DFT results

r²SCAN gives Mg2Ge2SbP3 (space group C2, monoclinic) a compression modulus of 62 GPa.
r²SCAN predicts that ScIrSi (space group Pnma, orthorhombic) has a compression modulus of 181 GPa.